## Tl2CrFI3 (Immm)
PBEsol+DMFT results
calculated band gap: 1.00 eV

## CaPd7 (Fm-3m), Vac(Pd)[0] center (next to 2 Ca and 10 Pd), calculated in a cell of 32 atoms
r²SCAN results
mean outward shift of the defect site's first shell of neighbours: -0.040 Å
largest shift of a host atom: 0.263 Å